W2MoS6 (tungsten molybdenum sulfide), neutral point defect W_S (next to 3 W) in a sheet, relative to the pure elements, supercell of 27 atoms / MACE-MPA-0 (machine-learned potential) / ΔE_f 5.14 eV
ordered Mg0.25Cd0.25Zn0.5O (Pm), neutral point defect V_Cd, relative to the pure elements, supercell of 32 atoms / PET-OMat-S+D3(BJ) (machine-learned potential) / ΔE_f 4.67 eV
ordered Ta0.5Nb0.5P (Cm), neutral point defect V_Nb (site 2 of 3), relative to the pure elements, supercell of 36 atoms / LDA (remark: doubtful: it includes the strain energy of another functional's geometry) / ΔE_f 4.82 eV
ordered GeS0.5Se1.5, neutral point defect V_Se (site 1 of 3) in a sheet, relative to the pure elements, supercell of 36 atoms / r²SCAN (remark: doubtful: it includes the strain energy of another functional's geometry) / ΔE_f 0.40 eV
AsGaILi (R3m), neutral point defect Ga_i, relative to the pure elements, supercell of 28 atoms / SevenNet-l3i5 (machine-learned potential) / ΔE_f 1.36 eV
Ru2CoNiAl4 (R-3m), neutral Co vacancy, 32-atom cell, from the pure elements / PBEsol / ΔE_f 1.80 eV
NbSeTe (Cm), neutral point defect V_Te (site 1 of 3), relative to the pure elements, supercell of 27 atoms / PBE+D3(BJ) / ΔE_f 2.42 eV
HfZrO4 (Pc), neutral O vacancy (site 2 of 4), 24-atom cell, from the pure elements / LDA / ΔE_f 6.84 eV